First-principles data

orthorhombic Ca3GaAs3 [Pnma, #62]
functional: DFT-HSE06
calculated least direct gap: 1.02 eV
calculated band gap with spin-orbit coupling: 0.94 eV
density: 3.98 g/cm³
energy above competing phases: -34 meV/atom
lab value: density = 4.02 g/cm³ (orthorhombic, calculated from X-ray cell)

tetragonal ZnIn2SnAs4 [I-42m, #121]
functional: HSE06+D3
calculated least direct gap: 0.72 eV
calculated band gap with spin-orbit coupling: 0.60 eV
density: 5.73 g/cm³
energy above competing phases: 6 meV/atom

orthorhombic YSF [Cmcm, #63]
functional: DFT-HSE06
calculated least direct gap: 4.43 eV
calculated band gap with spin-orbit coupling: 4.12 eV

rhombohedral ZnGaAsS [R3m, #160]
functional: DFT-HSE06
calculated least direct gap: 1.92 eV
calculated band gap with spin-orbit coupling: 1.80 eV

MgZn4Se5 [I-4]
functional: DFT-HSE06
calculated least direct gap: 2.70 eV
calculated band gap with spin-orbit coupling: 2.56 eV

cubic Mg3P2 [Ia-3, #206]
functional: DFT-HSE06
calculated least direct gap: 2.23 eV
lab value: band gap = 1.6 eV (approximate value)

rhombohedral Ca4ZnO5 [R-3m, #166]
functional: HSEsol
calculated least direct gap: 5.11 eV
density: 4.06 g/cm³
energy above competing phases: 55 meV/atom

Sr8AuBi5 [I-4]
functional: r2SCAN+rVV10
calculated least direct gap: 0.98 eV
calculated band gap with spin-orbit coupling: 0.38 eV

monoclinic CaGeO3 [C2/c, #15]
functional: DFT-HSE06
calculated least direct gap: 5.18 eV

monoclinic HgAu2Se2 [C2/m, #12]
functional: DFT-HSE06
calculated least direct gap: 1.98 eV

monoclinic Ag2CdSiTe3S [Cm, #8]
functional: DFT-HSE06
calculated least direct gap: 1.27 eV
calculated band gap with spin-orbit coupling: 1.14 eV

triclinic Li2Cu5Si4O14 [P-1, #2]
functional: r2SCAN+U
calculated least direct gap: 2.44 eV